First-principles data

Task: estimate the N12-SX result for a (10-10)-oriented surface of rhombohedral polonium (6.9 Å film).
Answer: D(E) averaged from about 0.2 eV below to about 0.2 eV above EF 0.283 states/eV per atom

Q: What does SevenNet-l3i5 (machine-learned potential) give for a neutral Au-on-Ni antisite (next to 2 Au, 4 Ni and 6 Zn) in Ni6AuZn5 (space group P2/m) (24-atom cell, from the pure elements)?
A: The defect formation energy is 0.4 eV.

Task: estimate the HSE06 hybrid DFT result for a (10-11)-oriented surface of Mg6Pt2Ag (space group P-3m1, No. 164) (3.6 Å film) (remark: doubtful: it includes the strain energy of another functional's geometry).
Answer: surface energy γ 1.0 J m-2

Task: estimate the r2SCAN+rVV10 result for WCr2 (space group P6_3/mmc, No. 194).
Answer: computed bandgap energy 0.0 eV

Task: estimate the DFT-LDA result for a thin (010)-oriented layer of Co2Ge3 (about 10 Å thick, with Si for the outermost Ge).
Answer: vacuum work function 4.7 eV

Q: What does r2SCAN+D3(BJ) give for a 2D sheet of PtNiS4 (space group P2/m, No. 10) (2 layers)?
A: The computed bandgap energy is 0.2 eV.

Task: estimate the evGW0@r2SCAN result for a platinum-on-nickel substitution in 2H-barium nickel trioxide (1 in 6).
Answer: computed maximum bandgap in the neighbourhood of the Fermi energy 3.309 eV and computed energy of the lowest unoccupied state relative to the highest occupied state 3.309 eV

Q: What does DFT (PBEsol) give for a lithium-on-silicon substitution in C40 chromium disilicide (space group P6_222, No. 180) (1 in 18) (remark: doubtful)?
A: The net magnetic moment of the simulation cell (spin only) is 0.217 μ_B and the maximum site-projected spin moment is 0.050 μ_B.

Task: estimate the HSE06 hybrid DFT result for a neutral native tellurium interstitial in LaAuSTe (space group Pbcm, No. 57) (32-atom cell).
Answer: computed maximum bandgap in the neighbourhood of the Fermi energy 1.233 eV and computed energy of the lowest unoccupied state relative to the highest occupied state 1.233 eV

Q: What does r2SCAN meta-GGA give for ZrTi2Pt4Si4 (space group Imm2, No. 44)?
A: The average volume per atom is 16 Å3/atom.

Task: estimate the N12-SX result for the (110) surface of RbKS (space group Pnma) (10.6 Å film).
Answer: computed bandgap energy 2.4 eV

Task: estimate the DFT (PBEsol) result for Zr2ZnGa (space group Fmmm, No. 69).
Answer: computed bandgap energy 0.0 eV